Computed values

compound; space group; system; method; remark; result
a-Ga-Zn-O (cation ratio Ga:Zn = 5:1); -; "O atom (of a hydroxyl; neighbours Ga at 2.03 Å (which has 4 O), Ga at 2.10 Å (5 O), Zn at 2.36 Å (5 O); H at 0.981 Å; 0.98 Å from the defect) at interstitial H (charge +1; as a hydroxyl; nearest metals Ga at 2.4 Å, Ga at 2.4 Å, Ga at 2.5 Å, Ga at 2.9 Å and Zn at 3.1 Å)"; HSE06 ΔSCF on r2SCAN geometries; "a learned potential made the glass; without the cell's charged background, about 0.2 eV higher per unit of positive charge"; ΔEB(O 1s) with respect to the pristine-film O average 1.37 eV
hydroxylated hexagonal La2O3(0001), with 10.0 OH per nm²; -; "O atom (in C5H7O2; bonded to C, and to La of the surface) of reacted acetylacetone (enol) (split into C5H7O2 (on La) and H (on O)), coverage 0.83 per nm²"; r2SCAN ΔSCF on r2SCAN+rVV10 geometries; "its lab check passed, but had no case like this; one of several forms of this termination; the surface is metastable, as it has a lower form; the substrate's O line converged slowly; other products may be lower; a little less sure, as it converged slowly"; "O 1s relative binding energy (substrate line set to zero) 3.01 eV; screening component of the substrate-referenced oxygen 1s binding-energy shift 1.09 eV"
non-crystalline In–Ga–Zn oxide with [In]:[Ga]:[Zn] = 2:1:1; -; random atom, pristine structure; LAK ΔSCF on r2SCAN geometries; "not checked against measurements; a learned potential made the glass"; "mean shift in O 1s core-electron binding energy (ΔCEBE) across the 5 sites whose first coordination shell is 1 In, 1 Ga and 1 Zn, measured from the O average in the defect-free film -0.08 eV; Zn 2p XPS binding-energy shift from the element's mean in the defect-free film (16-site average) -0.16 eV; ΔBE(Zn 2p) relative to the Zn mean in the defect-free film (min of 16 sites) -0.56 eV; Zn 2p core-level binding energy shift relative to the Zn average in the defect-free film (maximum over 16 sites) 0.45 eV; site-to-site variation (1σ) in the Zn 2p core-level shift across 16 sites 0.29 eV"
amorphous Ga2O3; -; "O atom (neighbours Ga at 1.83 Å (which has 5 O), Ga at 1.92 Å (5 O), Ga at 1.96 Å (5 O); 2.17 Å from the defect) at an O vacancy holding one H (charge +1; as H on metal; the missing O was bonded to 3 Ga; nearest metals Ga at 1.6 Å, Ga at 2.8 Å, Ga at 3.0 Å, Ga at 3.1 Å and Ga at 3.3 Å)"; r2SCAN ΔSCF; "not checked against measurements; a learned potential made the glass; without the cell's charged background, about 0.2 eV higher per unit of positive charge"; ΔEB(O 1s) with respect to the pristine-film O average 0.53 eV
bilayer of a-ZrO2 on top of a-Al2O3; -; "O atom (bonded to 3 Zr at 2.02 to 2.21 Å; 2.3 Å from the defect's centre; 0.7 Å into the amorphous ZrO2 from the interface) at an O vacancy (charge 0; 1.8 Å into the amorphous ZrO2 from the interface) in a stack"; r2SCAN ΔSCF on HSE06 geometries; "atoms' shifts narrowly missed their lab check; one small model of the interface"; O 1s binding energy shift with respect to the same atom without the defect 0.09 eV
amorphous In-Ga oxide (In:Ga = 3:1); -; "O atom (of a hydroxyl; neighbours Ga at 1.91 Å (which has 4 O), In at 2.23 Å (6 O); H at 0.995 Å; 1.0 Å from the defect) at interstitial H (charge -1; as a hydroxyl; nearest metals Ga at 2.3 Å, In at 2.7 Å, In at 2.8 Å, In at 2.9 Å and In at 3.1 Å)"; LAK ΔSCF on r2SCAN geometries; "a learned potential made the glass; metals trap two of the electrons, and in HSE06 such forms are almost never as stable as charge +1; includes a lasting rearrangement of the glass; without the cell's charged background, about 0.2 eV higher per unit of positive charge"; ΔEB(O 1s) with respect to the pristine-film O average 0.71 eV
hydroxylated wz-ZnO(0001) (5.6 μ-OH nm⁻²); -; "O atom (bonded to H and C, and to Zn of the surface; accepting an H bond from O, donating an H bond to O) of intact adsorbed acetylacetone (enol), coverage 0.92 × 10¹⁴ cm⁻²"; HSE06 ΔSCF on r2SCAN+rVV10 geometries; "not checked against measurements; the slab has an unscreened polarization field; at best metastable, as a reacted form is lower; a bond of the surface opens"; O 1s XPS chemical shift vs. O bonded to H and C in gaseous acetylacetone -3.16 eV
bilayer of a-HfO2 on top of a-InGa3Zn2O8; -; "O atom (bonded to 1 Ga at 1.86 Å, 1 Hf at 2.08 Å and 1 In at 2.12 Å; 2.1 Å from the defect's centre; 1.8 Å into the amorphous InGa3Zn2O8 from the interface) at a Ga vacancy with added 3 H (charge +3; spin moment 1 μB; 2.4 Å into the amorphous InGa3Zn2O8 from the interface) in a stack"; HSE06 ΔSCF; "atoms' shifts narrowly missed their lab check; one small model of the interface; the mean of any spin-split line; includes a wider rearrangement of the stack; an unsure alignment; atoms move off their sites"; O 1s BE shift (reference: mean peak position inside the amorphous InGa3Zn2O8, defect absent) 0.73 eV
a-In-Zn-O (cation ratio In:Zn = 5:1); -; O atom (neighbours In at 2.04 Å (which has 6 O), In at 2.09 Å (6 O), In at 2.09 Å (5 O)), pristine, quenched model 5; LAK ΔSCF on r2SCAN geometries; "not checked against measurements; a learned potential made the glass"; ΔEB(O 1s) with respect to the pristine-film O average -0.46 eV
amorphous In-Zn oxide (In:Zn = 1:1); -; O atom (neighbours Zn at 1.92 Å (which has 4 O), In at 2.16 Å (6 O), In at 2.26 Å (5 O), In at 2.28 Å (6 O)), defect-free, quenched sample 7; r2SCAN ΔSCF; "not checked against measurements; a learned potential made the glass"; ΔEB(O 1s) with respect to the pristine-film O average -0.11 eV
Al2O3 film on the As-terminated In0.5Ga0.5As(001) substrate; -; "O atom (bonded to 3 Al at 1.72 to 1.93 Å; 4.1 Å from the defect's centre; 3.3 Å into the amorphous Al2O3 from the interface) at an O vacancy (charge 0; 2.8 Å into the amorphous Al2O3 from the interface) in a stack"; r2SCAN ΔSCF on HSE06 geometries; "atoms' shifts narrowly missed their lab check; one small model of the interface; the alloy is an ordered stand-in"; O 1s binding energy shift with respect to the same atom without the defect -0.27 eV
a-In-Ga-O (cation ratio In:Ga = 1:2); -; "O atom (neighbours Ga at 1.80 Å (which has 4 O), In at 2.09 Å (5 O), In at 2.17 Å (6 O); 2.52 Å from the defect) at an O vacancy holding one H (charge -1; as H on metal; the missing O was bonded to 1 In and 3 Ga; nearest metals Ga at 1.4 Å, Ga at 2.0 Å, Ga at 2.3 Å, In at 3.1 Å and Ga at 3.3 Å)"; LAK ΔSCF on r2SCAN geometries; "not checked against measurements; a learned potential made the glass; metals trap two of the electrons, and in HSE06 such forms are almost never as stable as charge +1; without the cell's charged background, about 0.2 eV higher per unit of positive charge"; ΔEB(O 1s) with respect to the pristine-film O average -0.99 eV
monoclinic HfO2; P21/c; Ba on Hf's site next to interstitial H, charge -1, atom: O with 1 H at 0.98 Å, 2 Hf at 2.16 to 2.20 Å, 1 O at 2.56 Å and 1 Ba at 2.61 Å, 1.0 Å from the defect; PBEsol ΔSCF on r2SCAN geometries; such values missed their lab check; "O 1s XPS chemical shift vs. the equivalent site in the defect-free crystal 1.40 eV; ΔEB(O 1s) relative to the perfect-crystal O site average 1.16 eV"
1.5% biaxially compressed SiO2/Si(001); -; "O atom (bonded to 2 Si at 1.60 to 1.62 Å with an angle of 146°; 3.3 Å from the defect's centre; 4.3 Å into the amorphous SiO2 from the other interface) at interstitial H (charge -1; 5.1 Å into the amorphous SiO2 from the interface) in a stack"; PBEsol ΔSCF on HSE06 geometries; "atoms' shifts narrowly missed their lab check; one small model of the interface"; "O 1s BE shift (reference: mean peak position inside the amorphous SiO2, defect absent) -1.09 eV; O 1s ΔBE (initial-state part, ref. mean BE inside a-SiO2 without the defect) -0.89 eV; core-hole screening part of the oxygen 1s XPS peak shift from the mean position inside the defect-free amorphous SiO2 layer -0.20 eV"
α-aluminium oxide; -; Si_Al-O_i, charge -3, atom: O with 4 Al at 1.77 to 2.02 Å and 3 O at 2.15 to 2.30 Å, part of the defect; PBEsol ΔSCF on r2SCAN geometries; such values missed their lab check; binding-energy shift of the O 1s photoemission peak from its position in the defect-free material -2.45 eV
bilayer of a-Al2O3 on top of a-In3GaZn2O8; -; "O atom (bonded to 2 Zn at 1.97 to 2.29 Å and 2 In at 2.14 to 2.21 Å; 2.6 Å from the defect's centre; 3.2 Å into the amorphous In3GaZn2O8 from the interface) at an O vacancy (charge 0; 5.2 Å into the amorphous In3GaZn2O8 from the interface) in a stack"; HSE06 ΔSCF; "atoms' shifts narrowly missed their lab check; one small model of the interface"; O 1s binding energy shift with respect to the same atom without the defect -0.05 eV
Si(001) with an overlayer of Al2O3; -; "O atom (bonded to 3 Al at 1.82 to 2.11 Å; 4.7 Å from the defect's centre; 6.7 Å into the amorphous Al2O3 from the interface) at an O vacancy (charge +2; 3.8 Å into the amorphous Al2O3 from the interface) in a stack"; r2SCAN ΔSCF on HSE06 geometries; "atoms' shifts narrowly missed their lab check; one small model of the interface; includes a wider rearrangement of the stack; an unsure alignment; a final state kept from drawing electrons into an empty level"; O 1s binding energy shift with respect to the same atom without the defect 1.61 eV
orthorhombic Hf0.5Zr0.5O2 between TiN(111) electrodes with 5.6 more O per nm²; -; "O atom (bonded to 3 Ti at 2.20 to 2.27 Å and 2 Zr at 2.30 to 2.37 Å; 3.0 Å from the defect's centre; 1.4 Å outside the electrode's outer plane that the polarization points away from) at N on O's site (1.3 Å outside the electrode's outer plane that the polarization points away from) in a stack"; PBEsol ΔSCF on r2SCAN geometries; "atoms' shifts narrowly missed their lab check; one small model of the interface; the oxide has a head-to-head domain wall; the shift's zero is unsure by a few tenths of an eV"; "O 1s CLS referenced to the mean line 3 to 5.5 Å from the electrode in the orthorhombic Hf0.5Zr0.5O2 without the defect -0.35 eV; initial-state part of the O 1s shift (relative to the mean line 3 to 5.5 Å from the metal in the orthorhombic Hf0.5Zr0.5O2 without the defect) 0.21 eV; final-state (screening) part of the O 1s shift (relative to the mean line 3 to 5.5 Å from the metal in the orthorhombic Hf0.5Zr0.5O2 without the defect) -0.56 eV"
H-terminated 4H-SiC(000-1) (one H per surface C); -; "O atom (in HO2; bonded to O, and to C of the surface) of reacted O2 (turned into HO2 (with H from the slab, on C)), coverage 1.02 × 10¹⁴ cm⁻²"; PBEsol ΔSCF on r2SCAN+rVV10 geometries; "not checked against measurements; other products may be lower; less sure, as electrons probably drifted into a level that the hole pulls down"; O 1s core-level shift with respect to O bound to 2 H atoms in gaseous H2O -3.28 eV
a-InGaZnO4 (cooling rate 270 K/ps); -; "O atom (of a hydroxyl; neighbours Zn at 1.94 Å (which has 4 O), Zn at 2.03 Å (4 O), In at 2.49 Å (4 O); H at 0.979 Å; 0.98 Å from the defect) at interstitial H (charge -1; as a hydroxyl; nearest metals Zn at 2.3 Å, Zn at 2.4 Å, In at 3.0 Å, Ga at 3.0 Å and In at 3.0 Å)"; r2SCAN ΔSCF; "a learned potential made the glass; metals trap two of the electrons, and in HSE06 such forms are almost never as stable as charge +1; without the cell's charged background, about 0.2 eV higher per unit of positive charge"; ΔEB(O 1s) with respect to the pristine-film O average 1.57 eV
SiO2/GaN stack with interfaces on the polar GaN faces; -; "O atom (bonded to 2 Si at 1.57 to 1.68 Å with an angle of 132°; 2.9 Å from the defect's centre; 3.2 Å into the amorphous SiO2 from the interface at the Ga face (0001) of GaN) at an O vacancy (charge +2; 0.7 Å into the amorphous SiO2 from the interface at the Ga face (0001) of GaN) in a stack"; r2SCAN ΔSCF on HSE06 geometries; "atoms' shifts narrowly missed their lab check; one small model of the interface"; O 1s BE shift (reference: mean peak position inside the amorphous SiO2, defect absent) 2.02 eV
non-crystalline In–Ga–Zn oxide with [In]:[Ga]:[Zn] = 3:2:1; -; "O atom (neighbours Ga at 1.81 Å (which has 4 O), Zn at 1.94 Å (3 O), In at 2.09 Å (5 O); 2.86 Å from the defect) at an O vacancy (charge 0; the missing O was bonded to 1 Ga and 3 Zn; nearest metals Zn at 1.6 Å, Ga at 1.7 Å, Zn at 2.3 Å, Zn at 2.5 Å and In at 3.2 Å)"; HSE06 ΔSCF on r2SCAN geometries; "not checked against measurements; a learned potential made the glass"; ΔEB(O 1s) with respect to the pristine-film O average 0.12 eV
bilayer of a-Hf0.5Zr0.5O2 on top of a-SiO2; -; "O atom (bonded to 1 Zr at 1.90 Å and 1 Hf at 1.96 Å with an angle of 155°; 3.6 Å from the defect's centre; 1.3 Å into the amorphous Hf0.5Zr0.5O2 from the interface) at an O vacancy (charge 0; 2.7 Å into the amorphous Hf0.5Zr0.5O2 from the interface) in a stack"; r2SCAN ΔSCF on HSE06 geometries; "atoms' shifts narrowly missed their lab check; one small model of the interface"; O 1s binding energy shift with respect to the same atom without the defect 0.21 eV
clean Mo(110); -; "O atom (bonded to C and Hf, and to Mo of the surface; one of 3 alike) of intact adsorbed Hf(OEt)4, coverage 0.65 × 10¹⁴ cm⁻²"; PBEsol ΔSCF on r2SCAN+rVV10 geometries; not checked against measurements; core-level O 1s binding-energy shift (relative to O bonded to C and Hf in gaseous Hf(OEt)4, a mean over 4 such atoms, after adding the adsorbate-free surface's work function) -0.41 eV